DFT results

When tetragonal TlAuCs<sub>2</sub>I<sub>6</sub> (P4/mmm) is calculated with PW91, the density of electronic states g(E) within roughly 0.2 eV on either side of the Fermi level is 0.316 states/eV per atom.